Calculated properties

According to hybrid DFT (HSE06), CaTi2O4 (Cmcm, no. 63) has a free path beyond which half of the heat is carried at 300 K by the Boltzmann equation in HSE06 of 36.1 nm and a share of the heat-carrying phonons' scattering that is by four-phonon collisions at 300 K by the Boltzmann equation in HSE06 of 7.3 %.